Ga2PBi in I-42d by HSE06 -> average volume per atom 25.4 A^3/atom
triclinic La2YMoO6 in P1 by HSE06 (remark: not the ground state) -> largest on-site spin moment 2.012 Bohr magnetons, mixing energy relative to Y3MoO6 and La3MoO6 in the R-3 structure 11.25 meV atom⁻¹